Cu2AlTeSe2 (Cmc21), (100) surface, 11.8 Å film by HISS → computed band gap 0.00 eV
Co2PtNi2, (001)-cut slab, ~8 Å slab cut parallel to {110} of the tetragonal parent structure, with Fe occupying the outermost Co sites by HSE06 → computed band gap 0.00 eV
V3W3Mo2 (Immm, orthorhombic), (010)-oriented surface, t_film = 4.4 Å by HSE06 → computed band gap 0.00 eV
Ag3Sn (I4/mmm), (100) surface, 6.3 Å film by HSE06 → computed band gap 0.00 eV [experiment: bulk Ag3Sn (Pmmn): band gap = 0 eV (a metal, no gap)]
Co4Pd (R-3m, rhombohedral), (11-20)-oriented surface, t_film = 6.3 Å by HSEsol → computed band gap 0.00 eV
Ge9C (Imm2), (100) surface, 7.7 Å film by HSE06 → computed band gap 0.38 eV
Sc3Zr2N4 (R-3m), (10-11) surface, 8.3 Å film by HISS → computed band gap 0.00 eV
ZrTiAs2Te2 (Imm2, orthorhombic), (100)-oriented surface, t_film = 7.2 Å by TM → computed band gap 0.00 eV